DFT results

| formula | case | method | mean density of states in a window of roughly ±0.2 eV centred on EF [states/eV per atom] |
|---|---|---|---|
| Re₃S₄Se₂ | isolated sheet | PBEsol | 0.410 |